compound  space group  system  method  remark  result
polar orthorhombic (Pca21) HfO2 with Gd on 12.5% of the cation sites, Ge on 6.25% of the cation sites and compensating vacancies on 3.12% of the O sites  -  stress-free, one quasi-random Hf26Gd4Ge2O62 cell  DFT (PBEsol)  not checked against measurements  a lattice parameter 5.234 Å; b 5.081 Å; unit-cell edge c 5.097 Å
MoCl3_ads on molybdenum (110)  -  -  RPBE//rev-vdW-DF2  the same calculation in rev-vdW-DF2 missed its lab check; some starts fell apart, so it may be short-lived  E_ads (negative if bound) -3.21 eV; ΔE_f (vs. Mo(s), HCl(g), H2(g)) -2.63 eV
rhodium silicide  Pnma, #62  jump of one matrix rhodium atom into an adjacent vacant rhodium site, 3.09 Å jump with fractional vector 0, -1, 0  PBEsol + a wind-force scattering model  the same calculation in r2SCAN missed its lab check; may be far off, as the crystal has few carriers; its sign is often wrong in transition metals  K (= Z*_w·ρ, j ∥ jump direction, negative along the electron flow) -125 uOhm cm
gaseous Mo(NH2)4  -  name: tetraamidomolybdenum  binary-encounter-Bethe (BEB) theory on Hartree-Fock orbitals with an ωB97M-V threshold  not checked against measurements; Hartree-Fock's electronic state may differ from DFT's  rate coefficient for ionization by electron impact (Maxwell–Boltzmann distribution, k_BT_e = 2 eV) 1.5e-15 m³/s; rate coefficient for ionization by electron impact (Maxwell–Boltzmann distribution, k_BT_e = 3 eV) 6.9e-15 m³/s; rate coefficient for ionization by electron impact (Maxwell–Boltzmann distribution, k_BT_e = 5 eV) 3.1e-14 m³/s; rate coefficient for ionization by electron impact (Maxwell–Boltzmann distribution, k_BT_e = 10 eV) 1.3e-13 m³/s